DFT results

Crystal	Symmetry	Theory	Result
CeAcVN$_4$	Cmcm	DFT (r2SCAN)	Ce 5d electron count per atom (filled states) 1.6; occupied Ce 5d band center relative to the Fermi level -2.85 eV; Ce 4f electron count per atom (filled states) 1.0; occupied Ce 4f band center relative to the Fermi level -1.24 eV; Ac 6d electron count per atom (filled states) 1.3; occupied Ac 6d band center relative to the Fermi level -3.07 eV
Ca2BiF	P4/nmm	DFT (r2SCAN)	Bi 6s electron count per atom (filled states) 1.8; centroid of the occupied Bi 6s PDOS (E$_{VBM}$ = 0) -10.12 eV; Bi 6p electron count per atom (filled states) 5.0; centroid of the occupied Bi 6p PDOS (E$_{VBM}$ = 0) -1.45 eV; F 2p electron count per atom (filled states) 5.8; centroid of the occupied F 2p PDOS (E$_{VBM}$ = 0) -7.70 eV